Calculated properties

At the r²SCAN level, GaP (F-43m) with O replacing 1.56% of the P atoms (3.9×10²⁰ cm⁻³) (periodic array of neutral dopants, at the undoped r2SCAN lattice, no spin-orbit coupling) (remark: not checked against measurements) shows a calculated mean energy of the impurity band in the gap (above the valence band edge) of 1.23 eV, a calculated bottom of the impurity band in the gap (above the valence band edge) of 0.79 eV, a calculated top of the impurity band in the gap (above the valence band edge) of 1.36 eV, a filling of the impurity band in the gap of 50 %, a share on O of the impurity band in the gap of 8 % and a share on O's neighbors of the impurity band in the gap of 36 %.